Calculated properties

formula, space group, system, method, remark, γ_surf [J/m^2]
(11-20) TiNbCAs surface, P-3m1, 8.1 Å thick, optB88-vdW, doubtful: it includes the strain energy of another functional's geometry, 2.40
(100) RuPt₄Pd₃ surface, I4/mmm, 5.8 Å thick, DFT (PBEsol), -, 2.31